1. GaN, iron–magnesium defect pair (Fe<sub>Ga</sub>–Mg<sub>Ga</sub>), charge -1, Cs symmetry, local vibrational mode: the 3rd highest of 3, in a phonon gap: DFT (r2SCAN) angle of the motion from the c axis (for the defect's Mg) 7 degrees